Calculated properties

crystal  symmetry  system  theory  remark  result
m-zirconia  -  germanium–scandium complex (Ge_{Zr}–Sc_{Zr})  HSE06  the host may rearrange around Ge_Zr–Sc_Zr(+1)  E(+1/0) - E_VBM 0.44 eV; E_CBM - E(+1/0) 4.77 eV
Rb₂Cd(SeO₃)₂  R3̄m  antisite cadmium on the rubidium sublattice  HSE06  -  E(+1/0) - E_VBM 2.98 eV; E_CBM - E(+1/0) 2.46 eV; E(0/-1) - E_VBM 3.36 eV; E_CBM - E(0/-1) 2.08 eV
Bi₂ZnZrO₆  R3  oxygen-site vacancy, Wyckoff 9b, (x, y, z) = (0.1, 0.73, 0.28)  r2SCAN with HSE06 band edges  further charges may be stable  E(+2/0) - E_VBM 2.72 eV; E_CBM - E(+2/0) 1.54 eV
BaGa(BO₃)F₂  P6₃/m  nitrogen dopant on an oxygen site  HSE06  -  E(+3/+2) - E_VBM 0.38 eV; E_CBM - E(+3/+2) 6.84 eV; E(+2/+1) - E_VBM 1.25 eV; E_CBM - E(+2/+1) 5.96 eV; E(+1/0) - E_VBM 1.36 eV; E_CBM - E(+1/0) 5.85 eV
CdZnSe₂  P4̄m2  selenium-site vacancy  r2SCAN+rVV10 with HSE06 band edges  further charges may be stable  E(+2/0) - E_VBM 0.81 eV; E_CBM - E(+2/0) 1.03 eV
zinc-blende CdTe  F-43m  Ag on Cd's site next to P on Te's site  r2SCAN  the host may rearrange around Ag_Cd–P_Te(0)  E(+2/0) - E_VBM -0.15 eV; E(0/-1) - E_VBM 0.13 eV
ErCuS₂  Pnma  antisite erbium on the copper sublattice  DD-RSH-CAM  4f levels left out  E(+2/+1) - E_VBM 2.35 eV; E_CBM - E(+2/+1) 0.71 eV; E(+1/0) - E_VBM 2.60 eV; E_CBM - E(+1/0) 0.46 eV; E(0/-1) - E_VBM 2.90 eV; E_CBM - E(0/-1) 0.16 eV
beta-lead(II) oxide  -  oxygen self-interstitial  HSE06  -  E(+2/0) - E_VBM 0.70 eV; E_CBM - E(+2/0) 2.25 eV; E(0/-2) - E_VBM 1.87 eV; E_CBM - E(0/-2) 1.09 eV